DFT results

C(0001) (graphite), one impact of a neutral 30 eV Ar atom, incident along the normal, on a line that passes 0.70 Å from C at the top and 0.72 Å from C at the top, slab at 0 K, at the moment of the greatest force on the projectile | DFT (r2SCAN) (remark: not checked against measurements; one trajectory, not a mean) | E_pot relative to the resting slab plus the isolated projectile: 15.37 eV
Pt(111) without adsorbates, one impact of a neutral 6.8 eV Xe atom, incidence angle 45° from the surface normal, impact parameters 1.69 and 0.41 Å to two top-layer Pt atoms, slab at 0 K, at peak force on the projectile | r2SCAN+rVV10 on r2SCAN geometries (remark: not checked against measurements; one trajectory, not a mean) | E_pot relative to the resting slab plus the isolated projectile: 1.81 eV
bare silicon (100) with p(2×2) dimer buckling, one impact of a neutral 50 eV Ar atom, normal impact on a slab at 0 K, aimed 0.1 Å away from the topmost Si, with a top Si atom 0.10 Å off the incident axis and another Si, 1.4 Å deep, 1.82 Å off it, taken when the force acting on the projectile is strongest | PBEsol on r2SCAN geometries (remark: not checked against measurements; one trajectory, not a mean) | E_pot relative to the resting slab plus the isolated projectile: 19.45 eV
clean monoclinic HfO2(-111) surface, one impact of a neutral 5 eV O atom, incident along the normal, aimed at a point 0.1 Å from the highest Hf atom, on a line that passes 1.69 Å from O at the top and 0.10 Å from Hf 0.9 Å below the top, slab at 0 K, at the moment of the greatest force on the projectile | DFT (r2SCAN) (remark: not checked against measurements; one trajectory, not a mean) | E_pot relative to the resting slab plus the isolated projectile: 3.96 eV
Mo(110) without adsorbates, one impact of a neutral 25 eV F atom, incident along the normal, on a line that passes 0.87 Å from Mo at the top and 0.84 Å from Mo 2.1 Å below the top, slab at 0 K, at the moment of the greatest force on the projectile | PBEsol on r2SCAN geometries (remark: not checked against measurements; one trajectory, not a mean) | E_pot relative to the resting slab plus the isolated projectile: 10.06 eV
W(100) without adsorbates, one impact of a neutral 25 eV He atom, incident along the normal, on a line that passes 0.19 Å from W 1.5 Å below the top and 0.21 Å from W 4.7 Å below the top, slab at 0 K, at the moment of the greatest force on the projectile | RPBE on r2SCAN geometries (remark: not checked against measurements; one trajectory, not a mean) | E_pot relative to the resting slab plus the isolated projectile: 23.84 eV
rearranged form of amorphous SiO2 with F, one impact of a neutral 15 eV Ar atom, incident along the normal, aimed at a point 0.1 Å from the highest Si atom, on a line that passes 0.89 Å from F 0.8 Å above the top and 0.10 Å from Si 0.4 Å below the top, slab at 0 K, at the moment of the greatest force on the projectile | DFT (r2SCAN) (remark: not checked against measurements; one trajectory, not a mean; a learned potential made the glass) | E_pot relative to the resting slab plus the isolated projectile: 4.57 eV
MoS2 in the monolayer limit, one impact of a neutral 25 eV Ar atom, incident along the normal, on a line that passes 1.44 Å from S at the top and 1.89 Å from S at the top, slab at 0 K, at the moment of the greatest force on the projectile | DFT (r2SCAN) (remark: not checked against measurements; one trajectory, not a mean) | E_pot relative to the resting slab plus the isolated projectile: 10.26 eV
Cu(111) without adsorbates, one impact of a neutral 25 eV F atom, normal impact on a slab at 0 K, aimed 0.1 Å away from the topmost Cu, with a top Cu atom 0.10 Å off the incident axis and another Cu, 2.1 Å deep, 1.36 Å off it, taken when the force acting on the projectile is strongest | RPBE on r2SCAN geometries (remark: not checked against measurements; the pseudopotentials make the closest collision's repulsion too low; one trajectory, not a mean) | E_pot relative to the resting slab plus the isolated projectile: 19.42 eV
dimerized Si0.5Ge0.5(100) (2×1) with one Cl adsorbed on every dimer atom, one impact of a neutral 50 eV Ar atom, incident along the normal, aimed at a point 0.1 Å from the middle of the widest gap between the top atoms, on a line that passes 1.85 Å from Ge 1.2 Å below the top and 0.23 Å from Ge 2.5 Å below the top, slab at 0 K, at the moment of the greatest force on the projectile | PBEsol on r2SCAN geometries (remark: not checked against measurements; one trajectory, not a mean) | E_pot relative to the resting slab plus the isolated projectile: 32.83 eV